When Ag₂PO₄ (I4/mmm, no. 139) is calculated with r²SCAN, the absolute value of the nuclear quadrupole coupling constant of oxygen is 5.01 MHz and the highest ν_NQR(O) is 1.35 MHz.
When Ni₂CuAl₃ (P4/mmm, no. 123) is calculated with r²SCAN, the absolute value of the nuclear quadrupole coupling constant of copper is 3.57 MHz and the highest ν_NQR(Cu) is 1.79 MHz.
When TaNi₆Zn (P4/mmm, no. 123) is calculated with r²SCAN, the absolute value of the nuclear quadrupole coupling constant of zinc is 1.73 MHz and the highest ν_NQR(Zn) is 0.518 MHz.
We ran r²SCAN on MgPdZnIn (Pmmm, no. 47) and found that its absolute value of the nuclear quadrupole coupling constant of palladium is 31.7 MHz, its highest ν_NQR(Pd) is 9.48 MHz, its principal EFG component V_zz at the Zn site is 1.11 ×10²¹ V/m², its zinc electric field gradient (EFG) asymmetry parameter is 0.73, its absolute value of the nuclear quadrupole coupling constant of zinc is 3.27 MHz and its highest ν_NQR(Zn) is 0.906 MHz.
When Ra₂AcNbO₆ (C2/m, no. 12) is calculated with r²SCAN, the absolute value of the nuclear quadrupole coupling constant of niobium is 4.60 MHz and the highest ν_NQR(Nb) is 0.722 MHz.
When Co₂PdSn₄ (R3̄m, no. 166) is calculated with r²SCAN, the absolute value of the nuclear quadrupole coupling constant of palladium is 177 MHz and the highest ν_NQR(Pd) is 53.0 MHz.
When BaPdGaGe₂ (I4̄m2, no. 119) is calculated with r²SCAN, the absolute value of the nuclear quadrupole coupling constant of palladium is 44.3 MHz, the highest ν_NQR(Pd) is 13.3 MHz, the principal EFG component V_zz at the Ga site is -4.38 ×10²¹ V/m², the gallium electric field gradient (EFG) asymmetry parameter is 0.00, the absolute value of the nuclear quadrupole coupling constant of gallium is 18.1 MHz and the highest ν_NQR(Ga) is 9.05 MHz.
We ran r²SCAN on KLiSO4 (P31c) and found that its absolute value of the nuclear quadrupole coupling constant of lithium is 0.051 MHz, its highest ν_NQR(Li) is 0.026 MHz, its principal EFG component V_zz at the S site is 0.34 ×10²¹ V/m², its sulfur electric field gradient (EFG) asymmetry parameter is 0.00, its absolute value of the nuclear quadrupole coupling constant of sulfur is 0.564 MHz and its highest ν_NQR(S) is 0.282 MHz.
When AuScS₂ (P2/c, no. 13) is calculated with r²SCAN, the absolute value of the nuclear quadrupole coupling constant of sulfur is 12.4 MHz and the highest ν_NQR(S) is 6.21 MHz.
We ran r²SCAN on HfPdPt₂ (P4/mmm, no. 123) and found that its absolute value of the nuclear quadrupole coupling constant of palladium is 107 MHz and its highest ν_NQR(Pd) is 32.0 MHz.
When TiPt₂Zn₂ (C2/m, no. 12) is calculated with r²SCAN, the absolute value of the nuclear quadrupole coupling constant of zinc is 7.48 MHz and the highest ν_NQR(Zn) is 2.24 MHz.
When Rh₃GeB (P4/mbm, no. 127) is calculated with r²SCAN, the absolute value of the nuclear quadrupole coupling constant of boron is 0.132 MHz and the highest ν_NQR(B) is 0.066 MHz.
When LiVO(PO4) (Pnma) is calculated with r2SCAN+U, the absolute value of the nuclear quadrupole coupling constant of vanadium is 9.04 MHz, the highest ν_NQR(V) is 1.93 MHz, the principal EFG component V_zz at the P site is 0.65 ×10²¹ V/m² and the phosphorus electric field gradient (EFG) asymmetry parameter is 0.27.
When ordered AuGa₀.₅Al₀.₅Se₂ (I4̄, no. 82) is calculated with r2SCAN+rVV10, the absolute value of the nuclear quadrupole coupling constant of aluminum is 0.591 MHz, the highest ν_NQR(Al) is 0.177 MHz, the principal EFG component V_zz at the Se site is 10.6 ×10²¹ V/m² and the selenium electric field gradient (EFG) asymmetry parameter is 0.80.
When Sillén-type BaBiO2Br (Cmcm) is calculated with r²SCAN, the absolute value of the nuclear quadrupole coupling constant of bismuth is 383 MHz, the highest ν_NQR(Bi) is 62.9 MHz, the principal EFG component V_zz at the O site is 5.89 ×10²¹ V/m², the oxygen electric field gradient (EFG) asymmetry parameter is 0.78, the absolute value of the nuclear quadrupole coupling constant of oxygen is 3.65 MHz and the highest ν_NQR(O) is 1.00 MHz.
We ran r²SCAN on Mg₂CrRh₅B₂ (P4/mbm, no. 127) and found that its absolute value of the nuclear quadrupole coupling constant of chromium is 8.90 MHz, its highest ν_NQR(Cr) is 4.45 MHz, its principal EFG component V_zz at the B site is 0.29 ×10²¹ V/m², its boron electric field gradient (EFG) asymmetry parameter is 0.61, its absolute value of the nuclear quadrupole coupling constant of boron is 0.282 MHz and its highest ν_NQR(B) is 0.149 MHz.
We ran r2SCAN+rVV10 on C₆H₁₆BrN (P2₁, no. 4) and found that its absolute value of the nuclear quadrupole coupling constant of bromine is 35.4 MHz and its highest ν_NQR(Br) is 18.2 MHz.
We ran r2SCAN+rVV10 on CsEu2Cl5 (I4/mcm) and found that its absolute value of the nuclear quadrupole coupling constant of europium is 62.1 MHz and its highest ν_NQR(Eu) is 17.8 MHz.
We ran r²SCAN on Ca₂MgRh₅Si₂ (P4/mbm, no. 127) and found that its absolute value of the nuclear quadrupole coupling constant of magnesium is 0.308 MHz, its highest ν_NQR(Mg) is 0.093 MHz, its principal EFG component V_zz at the Si site is 1.11 ×10²¹ V/m² and its silicon electric field gradient (EFG) asymmetry parameter is 0.20.
When ordered Ba₀.₅Ca₀.₅Ag₂In (R3̄m, no. 166) is calculated with r²SCAN, the absolute value of the nuclear quadrupole coupling constant of calcium is 1.10 MHz, the highest ν_NQR(Ca) is 0.235 MHz, the principal EFG component V_zz at the In site is 12.0 ×10²¹ V/m², the indium electric field gradient (EFG) asymmetry parameter is 0.00, the absolute value of the nuclear quadrupole coupling constant of indium is 224 MHz and the highest ν_NQR(In) is 37.3 MHz.
When Zr₂CuZn (P4/mmm, no. 123) is calculated with r²SCAN, the absolute value of the nuclear quadrupole coupling constant of copper is 9.87 MHz, the highest ν_NQR(Cu) is 4.94 MHz, the principal EFG component V_zz at the Zn site is -0.70 ×10²¹ V/m², the zinc electric field gradient (EFG) asymmetry parameter is 0.00, the absolute value of the nuclear quadrupole coupling constant of zinc is 2.08 MHz and the highest ν_NQR(Zn) is 0.623 MHz.
When C₁₀H₁₀Br₂Cl₄N₂O₂U (C2/m, no. 12) is calculated with r2SCAN+rVV10, the absolute value of the nuclear quadrupole coupling constant of bromine is 583 MHz and the highest ν_NQR(Br) is 294 MHz.
When K₄La₃BiS₈ (R3̄m, no. 166) is calculated with r2SCAN+rVV10, the absolute value of the nuclear quadrupole coupling constant of bismuth is 45.5 MHz and the highest ν_NQR(Bi) is 7.58 MHz.
When Fe₁₄ZnGa (Cmmm, no. 65) is calculated with r²SCAN, the absolute value of the nuclear quadrupole coupling constant of gallium is 9.50 MHz and the highest ν_NQR(Ga) is 5.01 MHz.
We ran r²SCAN on Pb5(AsO4)3Cl (P63/m) and found that its absolute value of the nuclear quadrupole coupling constant of chlorine is 2.37 MHz and its highest ν_NQR(Cl) is 1.18 MHz.
We ran r²SCAN on LaPd₄Ga₈ (I4/mmm, no. 139) and found that its absolute value of the nuclear quadrupole coupling constant of palladium is 58.5 MHz and its highest ν_NQR(Pd) is 17.4 MHz.
When Sr₂CaPd₃Sb₄ (P4̄m2, no. 115) is calculated with r2SCAN+rVV10, the absolute value of the nuclear quadrupole coupling constant of calcium is 0.233 MHz and the highest ν_NQR(Ca) is 0.050 MHz.
When SrNiIrSi2 (I-4m2) is calculated with r²SCAN, the absolute value of the nuclear quadrupole coupling constant of nickel is 10.4 MHz, the highest ν_NQR(Ni) is 5.19 MHz, the principal EFG component V_zz at the Si site is -2.57 ×10²¹ V/m² and the silicon electric field gradient (EFG) asymmetry parameter is 0.84.
When Cs2TlVOF5 (I4mm) is calculated with r2SCAN+U, the absolute value of the nuclear quadrupole coupling constant of oxygen is 1.03 MHz and the highest ν_NQR(O) is 0.310 MHz.
We ran r²SCAN on SrMgCu₂Ge₂ (P3̄m1, no. 164) and found that its absolute value of the nuclear quadrupole coupling constant of magnesium is 2.38 MHz, its highest ν_NQR(Mg) is 0.713 MHz, its principal EFG component V_zz at the Cu site is 3.01 ×10²¹ V/m², its copper electric field gradient (EFG) asymmetry parameter is 0.00, its absolute value of the nuclear quadrupole coupling constant of copper is 16.0 MHz and its highest ν_NQR(Cu) is 7.99 MHz.
When Rb2NaInBr6 (I4/m) is calculated with r2SCAN+rVV10, the absolute value of the nuclear quadrupole coupling constant of sodium is 0.882 MHz, the highest ν_NQR(Na) is 0.441 MHz, the principal EFG component V_zz at the In site is 1.89 ×10²¹ V/m², the indium electric field gradient (EFG) asymmetry parameter is 0.00, the absolute value of the nuclear quadrupole coupling constant of indium is 35.2 MHz and the highest ν_NQR(In) is 5.87 MHz.
When MgZr₂Al (P4/mmm, no. 123) is calculated with r²SCAN, the absolute value of the nuclear quadrupole coupling constant of zirconium is 3.33 MHz, the highest ν_NQR(Zr) is 0.999 MHz, the principal EFG component V_zz at the Al site is -2.75 ×10²¹ V/m², the aluminum electric field gradient (EFG) asymmetry parameter is 0.00, the absolute value of the nuclear quadrupole coupling constant of aluminum is 9.76 MHz and the highest ν_NQR(Al) is 2.93 MHz.